Crystal  Space group  Case  Theory  Remark  Result
Ni₂Al₅  R-3m  -  MACE-MPA-0 (machine-learned potential)  -  average volume per atom 14.2 A^3/atom
FeGaCl₆  R3  two-dimensional crystal, N = 2 layers  rev-vdW-DF2  doubtful: the run may have ended in a false, metastable or unconverged electronic or spin state  magnetic moment per atom 0.12 μ_B/atom